single H trapped at an O vacancy in amorphous Ga–Zn–O with an Ga:Zn cation ratio of 1:5, mean across sites by HSE06 + transition-state theory with r2SCAN prefactors (remark: a learned potential made the glass; not checked against measurements) -> log10 of the lowest-barrier hop's rate per second (charge +1, H moves among the metals, at 100 °C) -5.8, log10 of the lowest-barrier hop's rate per second (charge +1, H moves among the metals, at 250 °C) -0.3, log10 of the lowest-barrier hop's rate per second (charge +1, H moves among the metals, at 400 °C) 2.8
H at an interstitial site in amorphous In-Ga-Zn oxide (In:Ga:Zn = 2:1:2 at. ratio), mean across sites by HSE06 (relaxed in HSE06) + transition-state theory with r2SCAN prefactors (remark: a learned potential made the glass; not checked against measurements; only 4 of 28 sites gave a value; in r2SCAN it would probably ionise first at some sites; a larger cell would probably lower r2SCAN's barrier at most sites) -> log10 of the lowest-barrier hop's rate per second (charge -1, from H on metal to a hydroxyl, at 100 °C) -6.6, log10 of the lowest-barrier hop's rate per second (charge -1, from H on metal to a hydroxyl, at 250 °C) -0.9, log10 of the lowest-barrier hop's rate per second (charge -1, from H on metal to a hydroxyl, at 400 °C) 2.3
molecular H<sub>2</sub> at an interstitial site in a-In-Ga-O (In:Ga atomic ratio 1:2), averaged over sites bordering voids by r2SCAN + transition-state theory (remark: a learned potential made the glass; not checked against measurements) -> log10 of the lowest-barrier hop's rate per second (charge 0, from H2 to one H on metal and a hydroxyl, at 100 °C) 3.9, log10 of the lowest-barrier hop's rate per second (charge 0, from H2 to one H on metal and a hydroxyl, at 250 °C) 6.3, log10 of the lowest-barrier hop's rate per second (charge 0, from H2 to one H on metal and a hydroxyl, at 400 °C) 7.6
V_O+2H complex in a-InGaZnO (In:Ga:Zn = 1:2:1), mean across sites by HSE06 + transition-state theory with r2SCAN prefactors (remark: a learned potential made the glass; not checked against measurements; a larger cell would probably lower r2SCAN's barrier at some sites) -> log10 of the lowest-barrier hop's rate per second (charge 0, from two H on metals to H2, at 100 °C) -3.4, log10 of the lowest-barrier hop's rate per second (charge 0, from two H on metals to H2, at 250 °C) 1.3, log10 of the lowest-barrier hop's rate per second (charge 0, from two H on metals to H2, at 400 °C) 3.9
H_i defect in amorphous In-Ga oxide, cation ratio In:Ga = 2:1, mean across sites by r2SCAN + transition-state theory (remark: a learned potential made the glass; not checked against measurements) -> log10 of the lowest-barrier hop's rate per second (charge +1, the proton moves to another O, at 100 °C) 4.8, log10 of the lowest-barrier hop's rate per second (charge +1, the proton moves to another O, at 250 °C) 7.1, log10 of the lowest-barrier hop's rate per second (charge +1, the proton moves to another O, at 400 °C) 8.4
O vacancy binding two H atoms in amorphous In-Zn-O (In:Zn = 1:1), mean across sites by HSE06 + transition-state theory with r2SCAN prefactors (remark: a learned potential made the glass; not checked against measurements; a larger cell would probably lower r2SCAN's barrier at most sites) -> log10 of the lowest-barrier hop's rate per second (charge 0, from two H on metals to H2, at 100 °C) -3.4, log10 of the lowest-barrier hop's rate per second (charge 0, from two H on metals to H2, at 250 °C) 1.2, log10 of the lowest-barrier hop's rate per second (charge 0, from two H on metals to H2, at 400 °C) 3.8
hydrogen interstitial (H_i) in amorphous Ga<sub>2</sub>O<sub>3</sub>, mean across sites by HISS + transition-state theory with r2SCAN prefactors (remark: a learned potential made the glass; not checked against measurements; in r2SCAN it would probably ionise first at some sites) -> log10 of the lowest-barrier hop's rate per second (charge -1, H moves among the metals, at 100 °C) 0.4, log10 of the lowest-barrier hop's rate per second (charge -1, H moves among the metals, at 250 °C) 4.1, log10 of the lowest-barrier hop's rate per second (charge -1, H moves among the metals, at 400 °C) 6.1
V_O+2H complex in a-InGaZnO (In:Ga:Zn = 1:4:1), mean across sites by DD-PBE0 + transition-state theory with r2SCAN prefactors (remark: a learned potential made the glass; not checked against measurements) -> log10 of the lowest-barrier hop's rate per second (charge 0, H moves among the metals, at 100 °C) 0.7, log10 of the lowest-barrier hop's rate per second (charge 0, H moves among the metals, at 250 °C) 4.2, log10 of the lowest-barrier hop's rate per second (charge 0, H moves among the metals, at 400 °C) 6.2
V_O in a-In-Ga-Zn-O (In:Ga:Zn = 10:1:1), mean across sites by HISS + transition-state theory with r2SCAN prefactors (remark: a learned potential made the glass; not checked against measurements) -> log10 of the lowest-barrier hop's rate per second (charge +2, the vacancy moves, at 100 °C) 5.3, log10 of the lowest-barrier hop's rate per second (charge +2, the vacancy moves, at 250 °C) 7.5, log10 of the lowest-barrier hop's rate per second (charge +2, the vacancy moves, at 400 °C) 8.8
2H-filled V_O in a-InGaZnO<sub>4</sub> (cooled at 270 K/ps), mean across sites by HISS + transition-state theory with r2SCAN prefactors (remark: a learned potential made the glass; not checked against measurements) -> log10 of the lowest-barrier hop's rate per second (charge 0, from two H on metals to one H on metal and a hydroxyl, at 100 °C) -6.7, log10 of the lowest-barrier hop's rate per second (charge 0, from two H on metals to one H on metal and a hydroxyl, at 250 °C) -1.0, log10 of the lowest-barrier hop's rate per second (charge 0, from two H on metals to one H on metal and a hydroxyl, at 400 °C) 2.2
an O vacancy holding two H in amorphous Ga-Zn oxide (Ga:Zn = 2:1), mean over sites by HSE06 + transition-state theory with r2SCAN prefactors (remark: a learned potential made the glass; not checked against measurements) -> log10 of the lowest-barrier hop's rate per second (charge 0, from two H on metals to one H on metal and a hydroxyl, at 100 °C) -9.1, log10 of the lowest-barrier hop's rate per second (charge 0, from two H on metals to one H on metal and a hydroxyl, at 250 °C) -2.6, log10 of the lowest-barrier hop's rate per second (charge 0, from two H on metals to one H on metal and a hydroxyl, at 400 °C) 1.0
oxygen vacancy in amorphous indium–zinc oxide (In:Zn atomic ratio 2:1), mean across sites by DD-PBE0 + transition-state theory with r2SCAN prefactors (remark: a learned potential made the glass; not checked against measurements) -> log10 of the lowest-barrier hop's rate per second (charge +2, the vacancy moves, at 100 °C) 4.5, log10 of the lowest-barrier hop's rate per second (charge +2, the vacancy moves, at 250 °C) 7.0, log10 of the lowest-barrier hop's rate per second (charge +2, the vacancy moves, at 400 °C) 8.2
an O vacancy holding two H in amorphous In-Ga-Zn oxide (In:Ga:Zn = 1:3:2), mean over sites by DD-PBE0 + transition-state theory with r2SCAN prefactors (remark: a learned potential made the glass; not checked against measurements) -> log10 of the lowest-barrier hop's rate per second (charge 0, H moves among the metals, at 100 °C) 4.2, log10 of the lowest-barrier hop's rate per second (charge 0, H moves among the metals, at 250 °C) 6.3, log10 of the lowest-barrier hop's rate per second (charge 0, H moves among the metals, at 400 °C) 7.9
an O vacancy holding two H in amorphous In-Ga oxide (In:Ga = 1:1), mean over sites by HSE06 (relaxed in HSE06) + transition-state theory with r2SCAN prefactors (remark: a learned potential made the glass; not checked against measurements) -> log10 of the lowest-barrier hop's rate per second (charge 0, H moves among the metals, at 100 °C) -4.8, log10 of the lowest-barrier hop's rate per second (charge 0, H moves among the metals, at 250 °C) 0.3, log10 of the lowest-barrier hop's rate per second (charge 0, H moves among the metals, at 400 °C) 3.2
an interstitial H2 molecule in amorphous In-Ga-Zn oxide (In:Ga:Zn = 3:1:2), mean over sites beside voids by HISS + transition-state theory with r2SCAN prefactors (remark: a learned potential made the glass; not checked against measurements) -> log10 of the lowest-barrier hop's rate per second (charge 0, H2 moves to another place, at 100 °C) -1.0, log10 of the lowest-barrier hop's rate per second (charge 0, H2 moves to another place, at 250 °C) 2.8, log10 of the lowest-barrier hop's rate per second (charge 0, H2 moves to another place, at 400 °C) 4.8
V_O+2H complex in a-InGaZnO (In:Ga:Zn = 2:1:3), mean across sites by DD-PBE0 + transition-state theory with r2SCAN prefactors (remark: a learned potential made the glass; not checked against measurements) -> log10 of the lowest-barrier hop's rate per second (charge 0, H moves among the metals, at 100 °C) 2.1, log10 of the lowest-barrier hop's rate per second (charge 0, H moves among the metals, at 250 °C) 5.2, log10 of the lowest-barrier hop's rate per second (charge 0, H moves among the metals, at 400 °C) 7.0
single H trapped at an O vacancy in amorphous In–Ga–O with an In:Ga cation ratio of 3:1, mean across sites by HSE06 (relaxed in HSE06) + transition-state theory with r2SCAN prefactors (remark: a learned potential made the glass; not checked against measurements; in r2SCAN it would probably ionise first at some sites) -> log10 of the lowest-barrier hop's rate per second (charge +1, from H on metal to a hydroxyl, at 100 °C) -1.8, log10 of the lowest-barrier hop's rate per second (charge +1, from H on metal to a hydroxyl, at 250 °C) 2.5, log10 of the lowest-barrier hop's rate per second (charge +1, from H on metal to a hydroxyl, at 400 °C) 4.9
an O vacancy holding one H in amorphous Ga-Zn oxide (Ga:Zn = 1:1), mean over sites by DD-PBE0 + transition-state theory with r2SCAN prefactors (remark: a learned potential made the glass; not checked against measurements) -> log10 of the lowest-barrier hop's rate per second (charge +1, from H on metal to a hydroxyl, at 100 °C) -6.1, log10 of the lowest-barrier hop's rate per second (charge +1, from H on metal to a hydroxyl, at 250 °C) -0.6, log10 of the lowest-barrier hop's rate per second (charge +1, from H on metal to a hydroxyl, at 400 °C) 2.6
an interstitial H2 molecule in amorphous In-Zn oxide (In:Zn = 1:5), mean over sites beside voids by DD-PBE0 + transition-state theory with r2SCAN prefactors (remark: a learned potential made the glass; not checked against measurements) -> log10 of the lowest-barrier hop's rate per second (charge 0, H2 moves to another place, at 100 °C) 2.6, log10 of the lowest-barrier hop's rate per second (charge 0, H2 moves to another place, at 250 °C) 5.4, log10 of the lowest-barrier hop's rate per second (charge 0, H2 moves to another place, at 400 °C) 6.9
H at an interstitial site in amorphous In-Ga-Zn oxide (In:Ga:Zn = 2:2:1 at. ratio), mean across sites by HISS + transition-state theory with r2SCAN prefactors (remark: a learned potential made the glass; not checked against measurements) -> log10 of the lowest-barrier hop's rate per second (charge +1, the proton moves to another O, at 100 °C) 4.3, log10 of the lowest-barrier hop's rate per second (charge +1, the proton moves to another O, at 250 °C) 6.6, log10 of the lowest-barrier hop's rate per second (charge +1, the proton moves to another O, at 400 °C) 8.1
V_O in a-In-Ga-Zn-O (In:Ga:Zn = 1:3:6), mean across sites by HSE06 (relaxed in HSE06) + transition-state theory with r2SCAN prefactors (remark: a learned potential made the glass; not checked against measurements) -> log10 of the lowest-barrier hop's rate per second (charge +2, the vacancy moves, at 100 °C) 3.4, log10 of the lowest-barrier hop's rate per second (charge +2, the vacancy moves, at 250 °C) 6.1, log10 of the lowest-barrier hop's rate per second (charge +2, the vacancy moves, at 400 °C) 7.7
V_O in a-In-Ga-Zn-O (In:Ga:Zn = 1:1:2), mean across sites by HSE06 + transition-state theory with r2SCAN prefactors (remark: a learned potential made the glass; not checked against measurements) -> log10 of the lowest-barrier hop's rate per second (charge +2, the vacancy moves, at 100 °C) 3.8, log10 of the lowest-barrier hop's rate per second (charge +2, the vacancy moves, at 250 °C) 6.5, log10 of the lowest-barrier hop's rate per second (charge +2, the vacancy moves, at 400 °C) 8.0
H at an interstitial site in amorphous In-Ga-Zn oxide (In:Ga:Zn = 5:1:3 at. ratio), mean across sites by HISS + transition-state theory with r2SCAN prefactors (remark: a learned potential made the glass; not checked against measurements; only 4 of 24 sites gave a value; in r2SCAN it would probably ionise first at some sites; a larger cell would probably lower r2SCAN's barrier at most sites) -> log10 of the lowest-barrier hop's rate per second (charge -1, from H on metal to a hydroxyl, at 100 °C) -1.5, log10 of the lowest-barrier hop's rate per second (charge -1, from H on metal to a hydroxyl, at 250 °C) 2.7, log10 of the lowest-barrier hop's rate per second (charge -1, from H on metal to a hydroxyl, at 400 °C) 5.1
molecular H<sub>2</sub> at an interstitial site in a-In-Ga-O (In:Ga atomic ratio 1:5), averaged over sites bordering voids by HSE06 (relaxed in HSE06) + transition-state theory with r2SCAN prefactors (remark: a learned potential made the glass; not checked against measurements) -> log10 of the lowest-barrier hop's rate per second (charge 0, H2 moves to another place, at 100 °C) -1.3, log10 of the lowest-barrier hop's rate per second (charge 0, H2 moves to another place, at 250 °C) 2.6, log10 of the lowest-barrier hop's rate per second (charge 0, H2 moves to another place, at 400 °C) 4.7